Calculated properties

Calculations on an ordered monolayer of the carboxylic acid C13H26O2 (R-COOH → RCOO* + H*, R = dodecyl, H* on a surface anion) on uncovered β-Ga2O3 (010) surface (2.91 molecules/nm², 2 per cell) with rev-vdW-DF2 (remark: this kind of calculation missed its lab check; such changes were mostly too negative) yield a coating-induced vacuum level shift without band bending of -1.51 eV.

Calculations on an O atom (bonded to 3 In and 1 Zn at 1.91 to 2.23 Å) in In-Zn-O in the amorphous phase (In:Zn at. ratio 5:1) (quenched structure 6, no defects) with LAK on r2SCAN geometries (remark: such values missed their lab check; a learned potential made the glass; the sign means little, as η is near 1) yield a C_Q(¹⁷O) of 0.71 MHz.

Calculations on the etch step Cl2(g) → 2 Cl (each on 4 Ni) (Cl2 breaking its Cl-Cl bond) on bare Ni(100) (0.96 nm² cell) with rev-vdW-DF2//r2SCAN+rVV10 (remark: not checked against measurements) yield an energy of the product relative to the separated reactants of -4.94 eV.

Calculations on an O atom (bonded to 2 Ga and 1 Zn; 3.12 Å from the defect) at an O vacancy (charge +2; the missing O was bonded to 1 In and 2 Zn; nearest metals Zn at 2.0 Å, Zn at 2.4 Å, In at 2.7 Å, Ga at 3.1 Å and Ga at 3.5 Å) in amorphous In-Ga-Zn-O (In:Ga:Zn = 1:1:2) with LAK on r2SCAN geometries (remark: such values missed their lab check; a learned potential made the glass) yield a C_Q(¹⁷O) of 5.18 MHz.

Calculations on the bismuth-carbon pair (BiGe–CGe) in diamond-cubic Ge (space group Fd-3m, cubic) (lowest-energy configuration for each charge state) with HSE yield a defect level E(0/-1) − Ev, hydrostatic strain with ΔV/V₀ = -1.5% of 0.628 eV, a defect level E(0/-1) − Ev, hydrostatic strain with ΔV/V₀ = +1.5% of 0.593 eV, a charge transition level ε(0/-1) relative to the VBM at -2% biaxial strain in the (001) plane, most favorable defect orientation of 0.524 eV, a charge transition level ε(0/-1) relative to the VBM at +2% biaxial strain in the (001) plane, most favorable defect orientation of 0.386 eV, a (0/-1) charge transition level above the VBM at -1% strain under uniaxial stress along [110], most favorable defect orientation of 0.534 eV and a (0/-1) charge transition level above the VBM at +1% strain under uniaxial stress along [110], most favorable defect orientation of 0.542 eV.

With r2SCAN-D4//ωB97X-D3(BJ), we obtain for the gas-phase DEA pathway of Cr(CO)5(N2) with Cr(CO)4(N2)⁻ as the ionic fragment and CO as the neutral fragment (remark: not checked against measurements; the double hybrid and the other functionals disagree) a 0 K thermochemical limit for the reaction of -0.46 eV.

With RPBE on rescaled r2SCAN geometries, we obtain for an additional C atom in a-Al60Ti40 (average over simulation cells, zero-point energy not included) (remark: not checked against measurements; for H in metallic glasses such barriers are mostly above the measured ones; a learned potential made the glass) an activation energy of permeation per atom, from diamond of 0.82 eV and a diffusion barrier of 1.86 eV.

Calculations on the recoil ejection of SiF2 from the surface of amorphous SiO2 with free surface OH in reconstructed form, with HF added at 5.5 per nm² (COM kick to SiF2 along the outward normal, 2 Si-O bonds to slab, group's Si at depth 2.10 Å from topmost atom, A_cell = 1.45 nm², T = 0 K) with HSE06 on r2SCAN geometries (remark: not checked against measurements; a learned potential made the glass) yield a neutral SiF2 removal energy at frozen geometry of 10.28 eV.

With HSE, we obtain for gallium-site rhenium (ReGa) in wurtzite GaN (space group P63mc, hexagonal) (charge +2, spin 1, about C3v symmetry, nucleus: Re with 4 N at 1.91 to 1.94 Å, part of the defect and with the most spin) a site spin magnetisation (Voronoi-cell integration) of 1.373 electrons, a PAW-sphere s spin population of the atom of 0.016 electrons, a p-orbital spin population in the atom's PAW sphere of -0.001 electrons and a d-orbital spin population in the atom's PAW sphere of 1.398 electrons.

Calculations on the etch reaction of SiH2(OH)-SiH3 with NH4⁺/F⁻ (silicon cluster model, Si-Si bond breaking, aqueous) (3 extra explicit H2O, [preassociated etchant] = 1 M, associative mechanism) with DLPNO-CCSD(T)/CBS//B3LYP-D4 plus ωB97M-V/SMD solvation (remark: this method missed its lab check; in ωB97M-V/SMD it lies below a neighboring minimum, so is no barrier from that side) yield a free energy of the H-transfer transition state TS3 relative to the isolated reactants at 25 °C of 47.8 kJ/mol.

Calculations on the reaction N2H4* → 2 NH2* on Ru(0001) precovered with 9.8 CO per nm² (1.02 nm² cell) with harmonic transition-state theory on r2SCAN+rVV10//rev-vdW-DF2 (remark: the same calculation in rev-vdW-DF2 missed its lab check on clean surfaces' barriers; any barrier to entering the layer is left out) yield a log10 of the reactive sticking probability at 300 °C, assuming no blocking by the layer of 0.0.

Calculations on an O atom (bonded to 2 In and 1 Ga; 3.50 Å from the defect) at an O vacancy (charge 0; the missing O was bonded to 1 In, 1 Ga and 1 Zn; nearest metals Ga at 1.6 Å, In at 1.6 Å, Zn at 2.0 Å, In at 3.3 Å and Zn at 3.4 Å) in amorphous In-Ga-Zn oxide (In:Ga:Zn = 2:1:2) with r²SCAN (remark: such values missed their lab check; a learned potential made the glass) yield a C_Q(¹⁷O) of 4.61 MHz and an EFG asymmetry parameter η of 0.19.